Computed values

Calculations on the reaction Ga(CH3)3(g) → Ga(CH3)2* + CH3* (dissociative adsorption) at two bonded surface atoms (bare Si and bare Si) on otherwise H-passivated Si(110) surface (periodic surface cell, 1.25 nm²) with r2SCAN+rVV10 (remark: this method missed its lab check on barriers; the saddle may be that of another motion) yield a barrier height referenced to the adsorbed state of 0.03 eV, an ETS relative to separated reactants of -0.70 eV, a ΔE‡_rev (referenced to an intermediate) of 2.18 eV and an overall activation energy, largest rise from any state to a later one of 0.03 eV.
With LAK on r2SCAN geometries, we obtain for a Ga atom (neighbours O at 1.80, 1.82 and 1.83 Å; H at 1.74 Å; nearest metal Ga at 3.05 Å; 1.74 Å from the defect) at an O vacancy holding one H (charge 0; as H on metal; the missing O was bonded to 3 Ga; nearest metals Ga at 1.9 Å, Ga at 1.9 Å, Ga at 2.0 Å, Ga at 3.3 Å and Ga at 3.3 Å) in amorphous In-Ga-Zn-O (In:Ga:Zn = 1:3:2) (remark: not checked against measurements; a learned potential made the glass; it may ionize in a larger cell; the isotropic part lacks core polarization; this form is never the stable one in HSE06) a ⁶⁹Ga isotropic hyperfine coupling constant of 182 MHz, a principal value of A(⁶⁹Ga) with the smallest magnitude of 169 MHz, a ⁶⁹Ga HFC tensor principal value of intermediate magnitude of 171 MHz and a ⁶⁹Ga HFC tensor principal value of greatest magnitude of 205 MHz.
Calculations on a shorted capacitor of tetragonal (P4mm) PbTiO3 (001) between Al(001) electrodes (17 cation planes thick, ending in PbO, fcc Al strained to fit the film, abrupt single-domain model) with LDA on r2SCAN+rVV10 geometries (remark: the same calculation in HSE06 missed its lab check; sensitive to the k-mesh; a band edge is near the Fermi level in r2SCAN+rVV10, so carriers may spill into the film) yield an electron barrier Φe at the interface with negative bound polarization charge of 0.33 eV, an electron Schottky barrier height with polarization pointing toward the interface of 0.00 eV, a hole SBH at the interface on the tail side of the polarization vector of 1.30 eV and an EF − EV at the interface that the polarisation points towards of 1.64 eV.
Calculations on a Ga atom (neighbours O at 1.81, 1.82, 1.90 and 1.90 Å; nearest metal Ga at 2.98 Å) in amorphous InGaZnO4 of low density (5.24 g/cm³) (defect-free, quenched sample 5) with LAK ΔSCF on r2SCAN geometries (remark: not checked against measurements; a learned potential made the glass) yield a Ga 2p binding energy relative to the average for gallium in the defect-free film of 0.02 eV.
With HSE06 on r2SCAN geometries, we obtain for a Zn atom (bonded to 4 O; 3.31 Å from the defect) at interstitial H (charge +1; as a hydroxyl; nearest metals Zn at 2.3 Å, Ga at 2.4 Å, Zn at 2.7 Å, In at 2.8 Å and Ga at 2.9 Å) in amorphous In-Ga-Zn-O (In:Ga:Zn = 3:1:2) (remark: such values missed their lab check; a learned potential made the glass; the sign means little, as η is near 1) an electric quadrupole interaction constant C_Q(⁶⁷Zn) of -22.8 MHz.
Calculations on a C dangling bond with three Si back bonds near the interface of SiO2 on 4H-SiC{0001} polar faces (0.8 Å into the 4H-SiC from interface 2, the C face, (000-1), of 4H-SiC against SiO2, total charge 0, reaction: C• + H2 → C-H + H) with LC-ωPBE (remark: one path at one site in one model; the products have a lower arrangement; the same calculation in HSE06 missed its lab check) yield a formation energy of the final state from the neutral dangling bond and gas-phase H2 of 0.36 eV.
With one-shot HSE06 on r2SCAN+rVV10 orbitals and geometries, we obtain for a Pca2_1 HfO2 (010) slab in vacuum (6 cation layers) (polar axis along c, 1 O replaced by NH on each surface per 26 Å² cell) (remark: not checked against measurements; sensitive to the arrangement of H; the k-mesh can miss a band edge) an electron affinity measured from the bulk EC to the mean of the two surface vacuum levels of 1.50 eV.
With r2SCAN+rVV10, we obtain for one Xe atom in low-density amorphous form of SiO2 (at one cell's limiting aperture, a ring window of 8 Si and 8 O atoms, centered 2.7 Å from the closest atom of the undeformed glass, nearest contact Xe–O 3.03 Å) (remark: not checked against measurements; the glass is a bond-switching model) a bottleneck energy of the easiest permeation path through the glass, relative to the permeant in vacuum of 0.40 eV, an Ea for diffusion (highest transition state on the easiest route through the glass vs. the most stable site) of 0.80 eV and a zero-point energy correction to the permeation barrier of 0.01 eV.
With r2SCAN+rVV10, we obtain for antipolar orthorhombic Pbca Hf0.5Zr0.5O2 (epitaxially strained to the (111) plane of the polar phase at -3% biaxial strain, in its own lowest-energy orientation, single Hf16Zr16O64 SQS) a mean Hf charge state from Bader partitioning, positive for electron loss of 2.72 e, a mean Zr charge state from Bader partitioning, positive for electron loss of 2.69 e and a mean O charge state from Bader partitioning, positive for electron loss of -1.35 e.
Calculations on HfO2, tetragonal, S.G. P42/nmc, cation sites 6.25% La and 6.25% Ta (epitaxially strained to the (001) plane of the polar phase at -2% biaxial strain, in its own lowest-energy orientation, single Hf28La2Ta2O64 SQS) with DFT (r2SCAN) (remark: not checked against measurements; the tetragonal cell is distorted, and is tetragonal only on average) yield an average high-frequency dielectric constant ε∞ of 4.66.
With HSE06 on r2SCAN+rVV10 geometries, we obtain for layered hexagonal phase of AlN containing magnesium at 25% and tantalum at 12.5% of the cation sites, constrained to stay flat (stress-free, Al30Mg12Ta6N48 SQS supercell, one configuration) (remark: this method missed its lab check) a calculated electronic band gap (counting any defect levels) of 2.0 eV.
Calculations on a Zn atom (neighbours O at 1.97, 1.98 and 2.01 Å; H at 1.67 Å; nearest metal Zn at 2.69 Å; 1.67 Å from the defect) at interstitial H (charge -1; as H on metal; nearest metals Zn at 1.7 Å, Zn at 1.7 Å, Zn at 2.6 Å, Zn at 2.6 Å and Zn at 2.7 Å) in amorphous In-Zn mixed oxide with a molar In-to-Zn ratio of 1:3 with LAK on r2SCAN geometries (remark: such values missed their lab check; a learned potential made the glass; usually not the lowest form at this charge) yield an electric quadrupole interaction constant C_Q(⁶⁷Zn) of 11.9 MHz and an asymmetry parameter of the nuclear quadrupole interaction of 0.34.
With rev-vdW-DF2, we obtain for CHCCHCCHCO on Ru(0001) (remark: this method missed its lab check) a ΔE_form with CH4, H2O and H2 gases as the energy reference of 5.38 eV.
With rev-vdW-DF2, we obtain for Zn(acac) adsorbed on Rh(111) (acac: acetylacetonate) (remark: this method missed its lab check) an energy of formation from Zn(s), CH4(g), H2O(g) and H2(g) of 3.50 eV.
Calculations on SiMe3(NMe2) adsorbed on hydroxylated anatase TiO2(001), with 4.7 terminal OH per nm² (molecular adsorption, coverage 0.78 nm⁻²) with RPBE-D3//r2SCAN+rVV10 (remark: not checked against measurements; the real surface's reconstruction is left out; at best metastable, as a reacted form is lower in r2SCAN+rVV10) yield an adsorption energy (negative if bound) of -0.96 eV.
With DFT (r2SCAN), we obtain for an In atom (bonded to 6 O; 3.95 Å from the defect) at an O vacancy (charge +2; the missing O was bonded to 3 In; nearest metals In at 2.3 Å, In at 2.4 Å, In at 2.5 Å, In at 2.8 Å and Ga at 3.7 Å) in amorphous In-Ga mixed oxide with a molar In-to-Ga ratio of 3:1 (remark: not checked against measurements; a learned potential made the glass; without the cell's charged background, about 0.2 eV higher per unit of positive charge; with the core hole its sign may differ) an initial-state contribution to the In 1s binding energy shift from the average over In atoms in the defect-free film of -0.13 eV and an initial-state In 1s core-level binding energy shift relative to the same atom in the defect-free structure of 0.34 eV.